Computed values

| Formula | Symmetry | Theory | Result |
|---|---|---|---|
| Fe2PdCo6 | C2/m | DFT-PBEsol | mean distance from Co to its 12 nearest neighbours 2.499 Å |
| monoclinic CoGe4Nb4Pt3 | Pm, #6 | DFT-r2SCAN | mean distance from Co to its 12 nearest neighbours 2.752 Å; mean distance from Pt to its 12 nearest neighbours 2.813 Å |